{"formula": "bare Pt(111)", "case": "ordered monolayer of the carboxylic acid C12H22O2 (R-COOH → RCOO* + ½ H2, R = undec-10-enyl), 5 molecules per nm², 1 per cell", "xc": "rev-vdW-DF2", "remark": "not checked against measurements", "energy change per molecule on reaction of the gas with the uncoated surface (negative if energy is released) [eV]": -1.05, "monolayer formation energy per unit area from the uncoated surface and the gas (negative if favourable) [eV/nm²]": -5.3, "surface work function prior to functionalisation [eV]": 5.98}
{"formula": "H atom transfer from adsorbed SiHCH3 to the Si-terminated Mo5Si3(110) surface, leaving SiCH3*", "xc": "RPBE//rev-vdW-DF2", "activation energy (E_a) relative to the adsorbed reactant state [eV]": 0.16}
{"formula": "(0001) face of beta-Si3N4 carrying 6.0 NH2 sites and 6.0 NH sites per nm²", "case": "band of the N-H stretch of hydrogen-bonded NH2 bonded to Si (one mode per cell) at the reacting site after the step N-HfCl2(NH2)* + NH3 → N-HfCl(NH2)2* + HCl (earlier: HfCl4 binds at N-H and loses Cl as HCl, then NH3 replaces the grafted group's Cl with NH2, releasing HCl), slab model with a cell area of 1.5 nm²", "xc": "DFT-PBEsol", "remark": "not checked against measurements; the product may have lower forms", "per-cell infrared absorption intensity for light polarized normal to the surface [km/mol]": 46}
{"formula": "α-gallium(III) nitride", "case": "indium-gallium pair (In_Ga–Ga_i), charge +3, atom: N with 3 Ga at 1.92 to 1.94 Å and 1 In at 2.10 Å, 2.1 Å from the defect", "xc": "DFT-r2SCAN", "net Bader charge on N in the ground state [e]": -1.58, "N Bader charge variation ΔQ with respect to the perfect lattice [e]": 0.03}
{"formula": "Nb2N (diniobium nitride)", "sg": "No. 162", "case": "F bound to the N vacancy, most stable of the inequivalent N sites, F next to 6 Nb, N vacancy formation counted, F source HF → H2, removed N referenced to pure N", "xc": "RPBE on rescaled r2SCAN geometries", "remark": "not checked against measurements", "solution energy E_sol excluding zero-point energy [eV]": 4.62, "dissolution energy with r2SCAN zero-point correction [eV]": 4.56}
{"formula": "the reaction Ti(N(CH3)2)2Cl2* → Ti(CH3NCH2)(N(CH3)2)Cl2* + H* on Si-terminated C54-TiSi2(111) precovered with 8.8 Cl per nm²", "case": "1.36 nm² cell", "xc": "r2SCAN+rVV10//rev-vdW-DF2", "remark": "the same calculation in rev-vdW-DF2 missed its lab check on clean surfaces' barriers; the barrier may be too high, as the path starts above the reactants' lowest state; the surface itself rearranges; counts from the reactant's rearranged layer; the top may be too high, as its layer is in a higher form than the reactant's; the search may have missed a lower arrangement of the layer; may include a further rebuilding of the surface", "energy of the activated complex relative to the reactant in the gas phase [eV]": 1.14}
{"formula": "clean β-Ga2O3(010) slab", "case": "band of the skeletal bend at Si bonded to three C and O (mixed with the antisymmetric Ga-O stretch of O bonded to two Ga and Si; skeletal bend at N bonded to two C and two Ga; one mode per cell) at the reacting site after the step SiMe3(NMe2) → SiMe3* + NMe2*, slab model with a cell area of 1.4 nm²", "xc": "DFT-PBEsol", "remark": "not checked against measurements; the product may have lower forms; rough, from few k-points", "absolute IR intensity A per cell (E ∥ surface, both directions summed) [km/mol]": 130}
{"formula": "gaseous SnH2(PH3)", "case": "name: dihydrido(phosphine)tin", "xc": "binary-encounter-Bethe (BEB) theory on G0W0 levels//ωB97X-D3(BJ)", "remark": "not checked against measurements", "8 eV total electron ionisation (EI) cross-section [Å²]": 0.00197, "10 eV total electron ionisation (EI) cross-section [Å²]": 0.828, "12 eV total electron ionisation (EI) cross-section [Å²]": 2.04, "15 eV total electron ionisation (EI) cross-section [Å²]": 3.83, "20 eV total electron ionisation (EI) cross-section [Å²]": 6.72, "30 eV total electron ionisation (EI) cross-section [Å²]": 9.85}